First-principles data

Within LC-ωPBE-D3(BJ)/SMD//B3LYP-D4, HF-mediated Si–N bond breaking with H3O⁺ participation in the Si(OH)F2-NHSiH3 cluster model of SiN_x in aqueous media (microsolvated by 3 additional H2O, c(preassociated etchant) = 1 mol/L, associative path) (remark: this method missed its lab check; ωB97M-V's Si-N barriers are far below those from measured etch rates) is found to have an activation free energy at 25 °C (largest rise from the reactants or any earlier minimum) of 52.8 kJ mol⁻¹ and a log10 of the pseudo-first-order Eyring rate constant per bond in s⁻¹ at 25 °C and 1 mol/L preassociated etchant of 3.5.
Within DFT (PBEsol), a single Mn adatom on monolayer WS2 (non-reacted adsorption configuration) (remark: the same calculation in r2SCAN+rVV10 missed its lab check) is found to have an adatom binding energy Eb, free-atom reference (positive = bound) of 1.02 eV.
Within B2GP-PLYP-D3(BJ)//ωB97X-D3(BJ), the gas-phase dissociative electron attachment e⁻ + InH2(NHtBu) → InH(NHtBu)⁻ + H (remark: not checked against measurements) is found to have a 0 K thermochemical limit for the reaction of 1.38 eV.
The reaction O-AlMe(OiPr)* → O-AlMe(OH)* + MeCH=CH2 (alkene elimination; following O-H* + AlMe2(OiPr) → O-AlMe(OiPr)* + CH4; the grafted Al is bonded to one O and one OH of the surface) on α-phase Al2O3(0001) surface after hydroxylation, with an areal density of bridging OH of 15.3 nm⁻² (in-plane supercell area 1.37 nm²) was studied in rev-vdW-DF2//r2SCAN+rVV10 (remark: not checked against measurements), where its barrier height equals 2.02 eV and its barrier for the back reaction of the adsorbed products equals 1.59 eV.
the monoclinic P21/c phase of ZrO2 with 6.25% of its cations replaced by La, one adjacent cation plane after another along the c axis of the polar phase, and 1.56% of its O atoms removed for charge neutrality (fully relaxed Zr30La2O63 supercell) was studied in HSE06 hybrid DFT, where its mean static relative permittivity at constant strain equals 20.2, its smallest principal static relative permittivity, strain-clamped equals 17.5, its ε2^S (static, ε1^S ≤ ε2^S ≤ ε3^S, principal values) equals 20.3 and its ε_max^S (static, largest principal value) equals 22.8.
Within r2SCAN+rVV10, one CO2 molecule in low-density a-SiO2 (remark: not checked against measurements; the glass is a bond-switching model; in some cells what the saddle joins is unconfirmed, or a lower path may be missing, or the top is approximate, as no saddle converged, or one of the path's saddles is unconfirmed, so the barrier may be too low) is found to have a 5-cell median of the bottleneck energy on the easiest permeation path through the glass, relative to the permeant in vacuum of -0.28 eV, a zero-point-corrected permeation barrier (maximum along the most favorable pathway through the glass, referenced to the isolated gas-phase species, median of 5 simulation cells) of -0.25 eV, an overall diffusion barrier along the optimal minimum-energy path (MEP) through the glass, referenced to the lowest-energy site (5-cell median) of 0.18 eV and a median ZPE-corrected diffusion barrier over 5 cells, from the most stable site to the highest point of the easiest path through the amorphous network of 0.19 eV.
a coherent rutile TiO2/HfO2 multilayer with periodic (100) stacking (5/1 cation-layer stacking, stress-free, P2 symmetry, ideal rutile axes) was studied in PBEsol on r2SCAN+rVV10 geometries (remark: this method missed its lab check; the rutile cell can't hold a distortion that may lower it), where its electronic contribution to the permittivity along a equals 6.85, its high-frequency dielectric constant along b equals 6.93 and its optical permittivity ε∞ along c equals 8.00.
Within LAK + Boltzmann transport with a constant mean free path, MAX-phase Mo2GaC (cell and coordinates from the r²SCAN meta-GGA) (remark: the same calculation in r2SCAN missed its lab check; the mean Hall coefficient's sign depends on the scattering that is assumed; so anisotropic that a polycrystal's value can lie far from the mean) is found to have a 295 K ordinary Hall coeff. (low field, B along a, − for electrons, + for holes) of -0.971 ×10⁻¹⁰ m³/C, an ordinary part of the weak-field Hall coefficient at 295 K for H//c (RH < 0 if electron-like) of 0.208 ×10⁻¹⁰ m³/C and a directionally averaged low-field Hall coefficient R0 at T = 295 K of -0.578 ×10⁻¹⁰ m³/C.
Within PBE0-D3(BJ)//ωB97X-D3(BJ), the reaction Ag(O2CH)(g) + e⁻ → Ag(g) + O2CH⁺(g, rearranged) + 2e⁻ (remark: not checked against measurements) is found to have a 0 K thermochemical limit for the reaction of 10.52 eV.
Within ωB97M(2)//PBE0-D3(BJ), the gas-phase reaction Al(NMe2)3 + H2S → Al(NMe2)2(SH) + HNMe2 (remark: not checked against measurements) is found to have a reaction enthalpy change, ΔH_rxn (298 K) of -27.5 kJ mol⁻¹.
An ordered monolayer of the alkene C14H12 (Si-H* + R-CH=CH2 → Si-CH2CH2R*, R = biphenyl-4-yl) on Si(111), with one H on each top Si atom (3.91 molecules per nm², 2 per cell) was studied in r2SCAN+rVV10 on rev-vdW-DF2 geometries (remark: this kind of calculation missed its lab check; such changes were mostly too negative), where its work function change upon coating (vacuum level shift, no band bending) equals -0.45 eV.
Within HSE06-D3//r2SCAN+rVV10, HCl adsorbed on an amorphous Si3N4 surface carrying 4.3 F and 4.3 NH per nm² (adsorbed without dissociation, 0.86/nm²) (remark: not checked against measurements; one small patch, and a learned potential made the glass; the surface is metastable, as it has a lower form) is found to have an energy of adsorption, negative when adsorption is favorable of -0.50 eV.